Simulation summary

Task: estimate the r2SCAN+rVV10 result for rhombohedral MgCN2(01-12)/tetragonal Ca4Sb2O(001).
Answer: work per unit area to separate the interface into two free surfaces 0.473 J/m^2, shortest nearest-neighbor distance across the interface 2.51 angstrom and interfacial dipole energy -0.826 eV

Q: What does r2SCAN+rVV10 give for orthorhombic PbZrO3(100)/cubic Rb2O(110)?
A: The work per unit area to separate the interface into two free surfaces is 1.41 J/m^2, the shortest nearest-neighbor distance across the interface is 1.91 angstrom and the interfacial dipole energy is 1.05 eV.

Q: What does r2SCAN+rVV10 with HSE06 band edges give for a cubic CaO(100)/orthorhombic Ag2O3(010) heterostructure?
A: The valence band discontinuity ΔE_v (positive if higher in CaO) is 0.191 eV and the conduction band discontinuity ΔE_c (positive if higher in CaO) is 3.80 eV.

Q: What does r2SCAN+rVV10 with HSE06 band edges give for monolayer ZrSe3 stacked on monolayer PbI2 (remark: this method failed a lab check: barrier for holes)?
A: The valence band discontinuity ΔE_v (positive if higher in PbI2) is -1.01 eV.

Q: What does r2SCAN+rVV10 give for hexagonal WN(0001)/hexagonal MoS2(0001), lattice match 2 (remark: this method failed a lab check: work of separation)?
A: The work per unit area to separate the interface into two free surfaces is 1.69 J/m^2.

Task: estimate the DFT (r2SCAN) result for Y5Pu3Se8 [R-3m] (remark: the magnetic order is undecided).
Answer: net magnetization 1.1 Bohr magnetons per atom

Q: What does r2SCAN+rVV10 give for hexagonal Ta4AlC3(0001)/cubic Cu(100), lattice match 3?
A: The work per unit area to separate the interface into two free surfaces is 4.19 J/m^2, the shortest nearest-neighbor distance across the interface is 2.53 angstrom and the interfacial contact potential is 0.301 eV.

Q: What does DFT (r2SCAN) give for In3Ti/a-Al2O3 (remark: a learned potential made the glass; this method failed a lab check: effective work function on HfO₂)?
A: The effective work function is 4.08 eV.